Computed values

RbNiInCl6 (rubidium nickel indium chloride) in P312, no. 149, neutral interstitial chlorine (Cl_i), periodic cell with 27 atoms | r2SCAN meta-GGA (remark: doubtful) | calculated largest E<sub>g</sub> near the Fermi energy 2.009 eV | calculated highest occupied to lowest unoccupied eigenvalue gap 0.271 eV
hexagonal Rb<sub>2</sub>NaAs in P6<sub>3</sub>/mmc, no. 194, Sn replacing As (Sn<sub>As</sub>), 1 in 8 | DD-RSH-CAM (remark: doubtful: the cells may be in different spin or electronic states, so their differences needn't come from the stated change) | calculated largest E<sub>g</sub> near the Fermi energy 0.720 eV | calculated highest occupied to lowest unoccupied eigenvalue gap 0.720 eV | highest spin moment of any atom 0.494 μ_B